First-principles data

* LaN [I-43m, no. 217], lattice fixed to that of LaO: r2SCAN+D4 calculated VBM–CBM gap 0.68 eV